First-principles data

an O vacancy near the interface of Hf0.5Zr0.5O2/SiO2 on Si(001), 2.6 Å into the amorphous SiO2 from interface 3, the second interface of SiO2 with Hf0.5Zr0.5O2, at a site bonded to 1 Hf + 1 Si
functional: r2SCAN
remark: one site in one model; one charge is only metastable; the same calculation in HSE06 missed its lab check
transition level above valence band of Si (+2/+1): -0.01 eV

V_N defect in the interface region of Si₄O₅N₂ on Si(001), interface 2, depth 0.1 Å into a-Si₄O₅N₂, 3 silicon neighbors
functional: TASK
remark: one site in one model; the defect moves or rebonds away from this site; includes a wider rearrangement of the stack; the same calculation in HSE06 missed its lab check
transition level above valence band of Si (+1/-1): 0.61 eV